Simulation summary

bare W(110), reaction [C4H12NSi]* + HfCp(NMe2)3 → NMe2* + [C4H12NSi]Hf(C5H5)(NMe2)2* (HfCp(NMe2)3 = (cyclopentadienyl)tris(dimethylamido)hafnium) at a full inhibitor layer of bis(dimethylamino)dimethylsilane (bound by SiMe2(NMe2)2 → SiC4H12N* + C2H6N*; 1.3 per nm²), 1.48 nm² cell, gas at 10 Pa
functional: transition-state theory on optB88-vdW//r2SCAN+rVV10
remark: not checked against measurements; from a constrained structure, not a true saddle; with estimated vibrations
log10 of the rate constant from the adsorbed state in s⁻¹ at 250 °C: -30.0

bare Mo(110) surface, reaction MoO2Cl2 → MoO2Cl* + Cl* at a full inhibitor layer of trimethoxy(propyl)silane (bound by Si(nPr)(OMe)3 → SiC5H13O2* + CH2O* + ½ H2; 2.0 per nm²), at a gas pressure of 10 Pa, in a 1.54 nm² simulation cell
functional: transition-state theory on optB88-vdW//r2SCAN+rVV10
remark: not checked against measurements; from a constrained structure, not a true saddle; the adsorbed precursor is ionized, so this holds only at about one per cell; the inhibitors move aside, over an unknown barrier; the top may be a constrained point on the way into the layer; with estimated vibrations
log10 of the rate constant from the adsorbed state in s⁻¹ at 400 °C: 7.1

β-Si3N4(0001) surface with OH and NH densities of 6.0 and 6.0 nm⁻², respectively, reaction O-H* + HfCp2Cl2 → O-Hf(C5H5)Cl2* + CpH (HfCp2Cl2 = dichlorobis(cyclopentadienyl)hafnium), at a gas pressure of 10 Pa, in a 1.50 nm² simulation cell
functional: transition-state theory on HSE06-D3(BJ)//r2SCAN+rVV10
remark: r2SCAN+rVV10 missed its lab check on sticking probabilities; the slab has a lower form; with estimated vibrations
log10 of the rate constant from the adsorbed state in s⁻¹ at 250 °C: -3.0

SiOCH, modeled as methylated amorphous SiO2 with 2.8 Si-CH3 and 1.4 OH per nm², reaction O-H* + Ru(tmm)(CO)3 → O-Ru(CO)3(tmm·H)* (Ru(tmm)(CO)3 = tricarbonyl(trimethylenemethane)ruthenium) at a full inhibitor layer of butyltrihydroxysilane (bound by Si(nBu)(OH)3 → SiC4H11O3* + H*; 2.8 per nm²), at a gas pressure of 10 Pa, in a 1.45 nm² simulation cell
functional: transition-state theory on rev-vdW-DF2//r2SCAN+rVV10
remark: not checked against measurements; from a constrained structure, not a true saddle; one patch of a glass that a learned potential made; the slab may have a lower form; the true top may be higher; with estimated vibrations
log10 of the rate constant from the adsorbed state in s⁻¹ at 250 °C: -9.5

bare Ru(0001) surface, reaction Ta(NMe2)5 → Ta(NMe2)4* + NMe2* (Ta(NMe2)5 = pentakis(dimethylamido)tantalum) at a full inhibitor layer of (dimethylamino)trimethylsilane (bound by SiMe3(NMe2) → SiC5H14N* + ½ H2; 1.9 per nm²), less one molecule per cell,, at a gas pressure of 10 Pa, in a 1.57 nm² simulation cell
functional: transition-state theory on rev-vdW-DF2//r2SCAN+rVV10
remark: not checked against measurements; an unconfirmed saddle; with estimated vibrations
log10 of the rate constant from the adsorbed state in s⁻¹ at 250 °C: 0.6

clean TiN(100), reaction InCp → C5H4In* + H* (by C-H scission, with the H going to the surface's N; InCp = (cyclopentadienyl)indium), at a gas pressure of 10 Pa, in a 1.16 nm² simulation cell
functional: transition-state theory on rev-vdW-DF2//r2SCAN+rVV10
remark: this method missed its lab check on sticking probabilities; its electronic state is in doubt; with estimated vibrations
log10 of the rate constant from the adsorbed state in s⁻¹ at 250 °C: 1.4

amorphous TiO2 surface with an OH density of 4.1 nm⁻², reaction O-[C5H13O2Si]* + MoO2Cl2 → O-MoOCl2(O[C5H13O2Si])* at a full inhibitor layer of trimethoxy(propyl)silane (bound by Si(nPr)(OMe)3 + H* → SiC5H13O2* + CH4O; 2.0 per nm²), at a gas pressure of 10 Pa, in a 1.46 nm² simulation cell
functional: transition-state theory on HSE06-D3(BJ)//r2SCAN+rVV10
remark: not checked against measurements; an unconfirmed saddle; one patch of a glass that a learned potential made; with estimated vibrations
log10 of the rate constant from the adsorbed state in s⁻¹ at 400 °C: -3.4

bare Cu(111) surface, reaction Ru(tmm)(CO)3 → Ru(tmm)(CO)2* + CO* (Ru(tmm)(CO)3 = tricarbonyl(trimethylenemethane)ruthenium) at a full inhibitor layer of benzenethiol (bound by PhSH → C6H5S* + ½ H2; 5.4 per nm²), less one molecule per cell,, at a gas pressure of 10 Pa, in a 1.48 nm² simulation cell
functional: transition-state theory on optB88-vdW//r2SCAN+rVV10
remark: not checked against measurements; a higher saddle may lie on the way; a lower path may exist; the inhibitors move aside, over an unknown barrier; with estimated vibrations
log10 of the rate constant from the adsorbed state in s⁻¹ at 250 °C: -26.3

amorphous Al2O3 surface with an OH density of 7.2 nm⁻², reaction InCp → In* + C5H5* (InCp = (cyclopentadienyl)indium), at a gas pressure of 10 Pa, in a 1.11 nm² simulation cell
functional: transition-state theory on ωB97M-V//r2SCAN+rVV10
remark: r2SCAN+rVV10 missed its lab check on sticking probabilities; a higher saddle may lie on the way; one patch of a glass that a learned potential made; other bonds change too; the adsorbed molecule has a nearly broken bond; the slab has a lower form; with estimated vibrations
log10 of the rate constant from the adsorbed state in s⁻¹ at 250 °C: 4.9

bare Si0.5Ge0.5(100), with buckled dimers (p(2×2)), reaction Si2H6 → SiH3* + SiH3*, 1.22 nm² cell, gas at 10 Pa
functional: transition-state theory on HSE06-D3(BJ)//r2SCAN+rVV10
remark: r2SCAN+rVV10 missed its lab check on sticking probabilities; a lower path may exist; one random arrangement of the alloy; with estimated vibrations
log10 of the rate constant from the adsorbed state in s⁻¹ at 250 °C: 3.9

amorphous HfO2 surface with an OH density of 6.7 nm⁻², reaction O-H* + Ru(tmm)(CO)3 → O-Ru(CO)3(tmm·H)* (Ru(tmm)(CO)3 = tricarbonyl(trimethylenemethane)ruthenium) at a full inhibitor layer of aniline (bound by aniline + OH* → C6H6N* + H2O; 4.2 per nm²), at a gas pressure of 10 Pa, in a 1.19 nm² simulation cell
functional: transition-state theory on rev-vdW-DF2//r2SCAN+rVV10
remark: not checked against measurements; from a constrained structure, not a true saddle; one patch of a glass that a learned potential made; with estimated vibrations
log10 of the rate constant from the adsorbed state in s⁻¹ at 250 °C: -32.8

silicon (100) surface, 2×1 dimer reconstruction, with one hydrogen atom on each dimer atom, reaction Si-H* + MoCl5 → Si-MoCl4* + HCl at a full inhibitor layer of butylphosphonic acid (bound by BuPO3H2 + H* → PC4H10O3* + H2; 5.1 per nm²), less one molecule per cell,, at a gas pressure of 10 Pa, in a 1.18 nm² simulation cell
functional: transition-state theory on optB88-vdW//r2SCAN+rVV10
remark: not checked against measurements; a higher saddle may lie on the way; an unconfirmed saddle; with estimated vibrations
log10 of the rate constant from the adsorbed state in s⁻¹ at 400 °C: -10.5

OH-terminated a-WO3 (4.1 OH/nm²) as a model for tungsten native oxide, reaction Hf(NMe2)4 → Hf(NMe2)3* + NMe2* (Hf(NMe2)4 = tetrakis(dimethylamido)hafnium), at a gas pressure of 10 Pa, in a 1.46 nm² simulation cell
functional: transition-state theory on HSE06-D3(BJ)//r2SCAN+rVV10
remark: r2SCAN+rVV10 missed its lab check on sticking probabilities; a lower path may exist; one patch of a glass that a learned potential made; with estimated vibrations
log10 of the rate constant from the adsorbed state in s⁻¹ at 250 °C: 9.6

amorphous Si2N2O with 1.7 NH2, 3.4 OH and 3.4 NH per nm², reaction N-H* + MoCl5 → N-MoCl4* + HCl at a full inhibitor layer of (dimethylamino)trimethylsilane (bound by SiMe3(NMe2) + H* → SiC3H9* + C2H7N; 2.5 per nm²), less one molecule per cell,, 1.18 nm² cell, gas at 10 Pa
functional: transition-state theory on HSE06-D3(BJ)//r2SCAN+rVV10
remark: not checked against measurements; its edge-sharing tetrahedra may be unusually reactive; its electronic state is in doubt; one patch of a glass that a learned potential made; the slab has a lower form; with estimated vibrations
log10 of the rate constant from the adsorbed state in s⁻¹ at 400 °C: 5.1